cubic platinum [Fm-3m], A-type step on the (111) surface, single-layer height, without reconstruction by LDA on rescaled PBEsol geometries (remark: not checked against measurements; not resolved from the numerical error) -> step interaction parameter A (E_int/L = A/w² for step length L and terrace width w) 610 meV Å